Computed values

interstitial-type O defect near the interface of an orthorhombic HfO2(100) layer on non-crystalline SiO2, 0.1 Å into the orthorhombic HfO2 from interface 1, bonded to 1 Hf + 1 O at charge +1, bonded to 1 Hf + 1 Si at charge -2 by DFT-r2SCAN (remark: one site in one model; the same calculation in HSE06 missed its lab check) => U_eff = E(q+1) + E(q−1) − 2E(q) at q = 0 0.73 eV, U_eff = E(q+1) + E(q−1) − 2E(q) at q = -1 -0.91 eV